First-principles data

monolayer WSe2 on Fe(110) by r²SCAN+rVV10 -> unrelaxed work of separation 1.168 J/m², spacing 2.362 Å, work function of the contact 4.920 eV, change of vacuum level on adding the sheet -0.672 eV
single-layer HfSe2 supported on Ag (111) by r²SCAN+rVV10 -> unrelaxed work of separation 0.727 J/m², spacing 2.671 Å, work function of the contact 4.525 eV, change of vacuum level on adding the sheet 0.281 eV